Si₅Ge₄Sn [Imm2], uniaxial strain ε = -2.4% along [001]
functional: DFT-PBEsol
E_strained − E_unstrained: 3.766 meV atom⁻¹
axial stress under uniaxial loading (tensile positive): -2.144 GPa